AgCrSrTe₃ (P2₁/m) was studied in HSE06 hybrid DFT, where its computed smallest direct gap equals 0.48 eV.
Ag₇Ga₂Zn₃ (Fmmm) was studied in r2SCAN meta-GGA (remark: metallic, and in good metals electrons carry most of the heat), where its bulk modulus divided by modulus of rigidity equals 5.10, its longitudinal acoustic velocity equals 3.64 km/s, its shear wave velocity equals 1.43 km/s, its average speed of sound equals 1.63 km/s, its ΘD equals 191 K and its lower limit of lattice thermal conductivity equals 0.56 W/m·K.
B₄LuNi (Pbam) was studied in r2SCAN meta-GGA, where its real part of the dielectric function at 633 nm equals 3.1 and its ε2 at 633 nm equals 12.
EuNp(PO4)2 (P-1) was studied in r2SCAN meta-GGA, where its volume equals 12.2 Å³ per atom.
Within r²SCAN+rVV10, Bi₃SbTe₂Y₆ (C2/m) is found to have a lightness in the CIE L*a*b* color space of 67, a CIELAB a* of -2, a b* (CIELAB color) of -2 and a colour coordinate C* (CIELAB) of 2.
Within r2SCAN meta-GGA, AgLa₂NiZn (P2₁/m) is found to have a σ_abs/V for a small spherical nanoparticle in water at λ = 400–700 nm of 20 μm²/μm³ and a σ_abs/V for a small spherical nanoparticle in water at λ = 700–1350 nm of 5.4 μm²/μm³.
Within r2SCAN meta-GGA, MnCoP (Pnma) is found to have a d(log moment)/d(log volume) of 0.91 and a bulk modulus of elasticity of 170 GPa.
Within r²SCAN+rVV10, K₃Te₆TlU₂ (C2/m) is found to have a me* along b of 29 m_e and an electron effective mass me* at 23° from the (001) normal of 44 m_e.
SrCaCd2Pb2 (P3m1) was studied in r2SCAN meta-GGA, where its number of 4d electrons per cadmium atom in filled states equals 10, its band center ε_4d − EF of occupied Cd states equals -9.64 eV, its number of 6s electrons per lead atom in filled states equals 1.8, its band center ε_6s − EF of occupied Pb states equals -9.23 eV, its number of 6p electrons per lead atom in filled states equals 4.1 and its band center ε_6p − EF of occupied Pb states equals -2.37 eV.
Br₆SeTl₂ (I4/m) was studied in r²SCAN+rVV10, where its effective hole mass parallel to the ab plane equals 1.0 m_e and its c-axis hole effective mass equals 2.8 m_e.
Within r2SCAN meta-GGA, Sr2MgNi4Ge3 (P-4m2) is found to have a real part of the dielectric function at 633 nm of -6.6 and an ε2 at 633 nm of 12.
Cr₃Ga₂V₃ (R32) was studied in r2SCAN meta-GGA, where its heat of formation equals -0.14 eV per atom.
HfCoSn (P-62m) was studied in r2SCAN meta-GGA, where its average volume of hafnium atoms by Bader partitioning equals 14.6 Å3, its average volume of cobalt atoms by Bader partitioning equals 16.5 Å3 and its average volume of tin atoms by Bader partitioning equals 20.5 Å3.
Within r²SCAN+U+rVV10 shifted to the HSE06 gap, C₆H₁₈Mn₂O₁₆ (P1̄) is found to have a long-wavelength refractive index of 1.58, a high-frequency relative permittivity of 2.49, a 589 nm refractive index of 1.59, a birefringence Δn at long wavelengths of 0.135, a birefringence at a wavelength of 589 nm of 0.143 and an Abbe coefficient of 57.
potassium strontium hexanitrocuprate(II) (Fmmm) was studied in r2SCAN meta-GGA, where its C11 equals 76.7 GPa, its C12 equals 22.3 GPa, its C13 equals 14.5 GPa, its C22 equals 74.5 GPa, its C23 equals 14.1 GPa and its C33 equals 62.9 GPa.
Ir₅Sc₃Si₂ (P4/mbm) was studied in r2SCAN meta-GGA, where its Fermi-level DOS projected onto Sc 3d orbitals (per eV per Sc atom) equals 0.20, its Fermi-level DOS projected onto Ir 5d orbitals (per eV per Ir atom) equals 0.20 and its Fermi-level DOS projected onto Si 3p orbitals (per eV per Si atom) equals 0.12.
Br₆I₂K₃U (C2/m) was studied in r²SCAN+U, where its centre of gravity of the occupied I 5p states with respect to the top of the valence band equals -0.24 eV, its number of 4p electrons per bromine atom in filled states equals 5.3 and its centre of gravity of the occupied Br 4p states with respect to the top of the valence band equals -2.38 eV.
La₂PdSi₂ (C2/m) was studied in r2SCAN meta-GGA, where its number of 3p electrons per silicon atom in filled states equals 2.9 and its band center ε_3p − EF of occupied Si states equals -2.40 eV.
Within r2SCAN meta-GGA, CuNi₃Zn₄ (I4/mmm) is found to have a real part of the dielectric function at 633 nm of -7.3 and an ε2 at 633 nm of 12.
Within r2SCAN meta-GGA, SbSc₆Se₄ (Cmcm) is found to have a number of 3d electrons per scandium atom in filled states of 2.0, a band center ε_3d − EF of occupied Sc states of -2.44 eV, a number of 5s electrons per antimony atom in filled states of 1.5, a band center ε_5s − EF of occupied Sb states of -10.15 eV, a number of 5p electrons per antimony atom in filled states of 4.0 and a band center ε_5p − EF of occupied Sb states of -3.35 eV.
HfTiMn (Imma) was studied in r2SCAN meta-GGA, where its σ_abs/V for a small spherical nanoparticle in water at λ = 400–700 nm equals 15 μm²/μm³ and its σ_abs/V for a small spherical nanoparticle in water at λ = 700–1350 nm equals 5.2 μm²/μm³.
AuGe₂LaZn (I4̄m2) was studied in r2SCAN meta-GGA, where its minimum Ge–Ge interatomic distance equals 2.47 angstrom, its minimum gold–germanium bond distance d_min equals 2.60 angstrom, its minimum zinc–germanium bond distance d_min equals 2.60 angstrom and its minimum lanthanum–germanium bond distance d_min equals 3.35 angstrom.
Within r2SCAN meta-GGA, CaNi2Sn2 (I4/mmm) is found to have a density of states at the Fermi level of 0.60 per eV per atom.
Within r2SCAN meta-GGA, AgHf₂Sc₂ (I4/mmm) is found to have a Fermi-level DOS projected onto Sc 3d orbitals (per eV per Sc atom) of 1.07, a Fermi-level DOS projected onto Hf 5d orbitals (per eV per Hf atom) of 0.83 and a Fermi-level DOS projected onto Ag 4d orbitals (per eV per Ag atom) of 0.041.